Crystal  Symmetry  Theory  Electron effective mass [m0]
C13H11Br2NO  P-1  r2SCAN+rVV10  5.30
K6SnI8  Fm-3m  r2SCAN+rVV10  0.71